Simulation summary

Formula  Symmetry  Case  Theory  Remark  Result
CsGa7  R-3m  r2SCAN structure  PBEsol + Boltzmann transport with a constant relaxation time  the same calculation in r2SCAN missed its lab check on Hall coefficients for a constant mean free path; a component's sign depends on the scattering that is assumed; so anisotropic that a polycrystal's value can lie far from the mean  295 K ordinary Hall coeff. (low field, B along a, − for electrons, + for holes) -35.5 ×10⁻¹⁰ m³/C; weak-field ordinary Hall constant at 295 K for a c-axis field (positive if hole-like) 14.6 ×10⁻¹⁰ m³/C; directionally averaged low-field Hall coefficient R0 at T = 295 K -18.8 ×10⁻¹⁰ m³/C
Cu3Al  Pmmn  r2SCAN structure, axes a < c < b  PBEsol + Boltzmann transport with a constant relaxation time  the same calculation in r2SCAN missed its lab check on Hall coefficients for a constant mean free path  295 K ordinary Hall coeff. (low field, B along a, − for electrons, + for holes) 1.34 ×10⁻¹⁰ m³/C; ordinary Hall coefficient R0 at 295 K in a weak field parallel to b (negative for electron-like carriers) 0.073 ×10⁻¹⁰ m³/C; weak-field ordinary Hall constant at 295 K for a c-axis field (positive if hole-like) 0.189 ×10⁻¹⁰ m³/C; directionally averaged low-field Hall coefficient R0 at T = 295 K 0.533 ×10⁻¹⁰ m³/C
Ta2V3Si  P63/mmc  r2SCAN-optimized geometry  r2SCAN with spin–orbit coupling + Boltzmann transport with a constant mean free path  the same calculation in r2SCAN missed its lab check  295 K ordinary Hall coeff. (low field, B along a, − for electrons, + for holes) 3.50 ×10⁻¹⁰ m³/C; weak-field ordinary Hall constant at 295 K for a c-axis field (positive if hole-like) -3.89 ×10⁻¹⁰ m³/C; directionally averaged low-field Hall coefficient R0 at T = 295 K 1.04 ×10⁻¹⁰ m³/C
polarite (Pd2PbBi)  -  r2SCAN-relaxed structure, b < a < c  r2SCAN with spin–orbit coupling + Boltzmann transport with a constant mean free path  the same calculation in r2SCAN missed its lab check; a component's sign depends on the scattering that is assumed  295 K ordinary Hall coeff. (low field, B along a, − for electrons, + for holes) -5.02 ×10⁻¹⁰ m³/C; ordinary Hall coefficient R0 at 295 K in a weak field parallel to b (negative for electron-like carriers) -0.310 ×10⁻¹⁰ m³/C; weak-field ordinary Hall constant at 295 K for a c-axis field (positive if hole-like) 0.842 ×10⁻¹⁰ m³/C; directionally averaged low-field Hall coefficient R0 at T = 295 K -1.50 ×10⁻¹⁰ m³/C
Mg2Ir5ZnB2  P4/mbm  r2SCAN-optimized geometry  r2SCAN with spin–orbit coupling + Boltzmann transport with a constant relaxation time  the same calculation in r2SCAN missed its lab check on Hall coefficients for a constant mean free path; a component's sign depends on the scattering that is assumed; so anisotropic that a polycrystal's value can lie far from the mean  295 K ordinary Hall coeff. (low field, B along a, − for electrons, + for holes) 0.960 ×10⁻¹⁰ m³/C; weak-field ordinary Hall constant at 295 K for a c-axis field (positive if hole-like) 5.53 ×10⁻¹⁰ m³/C; directionally averaged low-field Hall coefficient R0 at T = 295 K 2.48 ×10⁻¹⁰ m³/C
LaIr3Ge2  P6/mmm  r2SCAN structure  LAK + Boltzmann transport with a constant relaxation time  the same calculation in r2SCAN missed its lab check on Hall coefficients for a constant mean free path; so anisotropic that a polycrystal's value can lie far from the mean  295 K ordinary Hall coeff. (low field, B along a, − for electrons, + for holes) 1.29 ×10⁻¹⁰ m³/C; weak-field ordinary Hall constant at 295 K for a c-axis field (positive if hole-like) -11.7 ×10⁻¹⁰ m³/C; directionally averaged low-field Hall coefficient R0 at T = 295 K -3.04 ×10⁻¹⁰ m³/C
RbGa7  R-3m  r2SCAN-optimized geometry  LAK + Boltzmann transport with a constant mean free path  the same calculation in r2SCAN missed its lab check; a component's sign depends on the scattering that is assumed; so anisotropic that a polycrystal's value can lie far from the mean  295 K ordinary Hall coeff. (low field, B along a, − for electrons, + for holes) -73.5 ×10⁻¹⁰ m³/C; weak-field ordinary Hall constant at 295 K for a c-axis field (positive if hole-like) -25.9 ×10⁻¹⁰ m³/C; directionally averaged low-field Hall coefficient R0 at T = 295 K -57.7 ×10⁻¹⁰ m³/C
ZrBr  R-3m  -  PBEsol + Boltzmann transport with electron-phonon scattering  the same calculation in r2SCAN missed its lab check on Hall coefficients for a constant mean free path; without dispersion, so weakly bound layers or chains may lie too far apart; its Fermi surface is small, so slight doping could change this greatly; it has a gap, or nearly one, in some functional, so may be no metal; so anisotropic that a polycrystal's value can lie far from the mean; numerically unsure, as it hardly conducts in one direction; may not be converged  295 K ordinary Hall coeff. (low field, B along a, − for electrons, + for holes) 14.3 ×10⁻¹⁰ m³/C; weak-field ordinary Hall constant at 295 K for a c-axis field (positive if hole-like) 116 ×10⁻¹⁰ m³/C; directionally averaged low-field Hall coefficient R0 at T = 295 K 48.3 ×10⁻¹⁰ m³/C
Chevrel phase InMo6Se8  -  r2SCAN-optimized geometry  r2SCAN with spin–orbit coupling + Boltzmann transport with a constant mean free path  the same calculation in r2SCAN missed its lab check; a component's sign depends on the scattering that is assumed  295 K ordinary Hall coeff. (low field, B along a, − for electrons, + for holes) 1.82 ×10⁻¹⁰ m³/C; weak-field ordinary Hall constant at 295 K for a c-axis field (positive if hole-like) -6.34 ×10⁻¹⁰ m³/C; directionally averaged low-field Hall coefficient R0 at T = 295 K -0.901 ×10⁻¹⁰ m³/C
Ru3Sn7  Im-3m  r2SCAN-optimized geometry  r2SCAN with spin–orbit coupling + Boltzmann transport with a constant relaxation time  the same calculation in r2SCAN missed its lab check on Hall coefficients for a constant mean free path  ordinary Hall coefficient R0 in the weak-field limit at 295 K (negative for electron-like carriers) 10.8 ×10⁻¹⁰ m³/C
La2C2Cl  C2/c  r2SCAN-optimized geometry with lattice parameters b < c < a  HSE06 + Boltzmann transport with a constant mean free path  the same calculation in r2SCAN missed its lab check; the mean Hall coefficient's sign depends on the scattering that is assumed; so anisotropic that a polycrystal's value can lie far from the mean; numerically unsure, as it hardly conducts in one direction  directionally averaged low-field Hall coefficient R0 at T = 295 K 10.9 ×10⁻¹⁰ m³/C
Sc4NCl6  Pbam  r2SCAN cell and atomic positions, with b > a > c  r2SCAN + Boltzmann transport with a constant mean free path  this method missed its lab check; so anisotropic that a polycrystal's value can lie far from the mean; numerically unsure, as it hardly conducts in one direction  295 K ordinary Hall coeff. (low field, B along a, − for electrons, + for holes) -30.3 ×10⁻¹⁰ m³/C; ordinary Hall coefficient R0 at 295 K in a weak field parallel to b (negative for electron-like carriers) -30.6 ×10⁻¹⁰ m³/C; weak-field ordinary Hall constant at 295 K for a c-axis field (positive if hole-like) 120 ×10⁻¹⁰ m³/C; directionally averaged low-field Hall coefficient R0 at T = 295 K 19.8 ×10⁻¹⁰ m³/C